Calculated properties

At the r²SCAN level, orthorhombic FeCo$_2$Pt$_3$ in Cmmm shows a density of states at the Fermi level with spin-orbit coupling of 0.54 per eV per atom and a SOC-corrected cohesive energy of 5.09 eV per atom.